Computed values

Within r2SCAN+rVV10, the etch step (*Ge)(*Si)(*SiF)GeF + F2(g) → (*Ge)(*SiF)GeF2 + *SiF (F2 breaking the Ge-Si back bond) on Si0.5Ge0.5(100)-2×1 with one F saturating the dangling bond of each dimer atom (at the Ge that starts bonded to F at 1.75, Si at 2.40, Si at 2.47 and Ge at 2.44 Å, whose 2.40 Å bond breaks, 1.22 nm² cell) (remark: one random arrangement of the alloy) is found to have a bond length d_Ge–F in the product for the bond formed in the reaction of 1.73 Å and a bond length d_Si–F in the product for the bond formed in the reaction of 1.63 Å.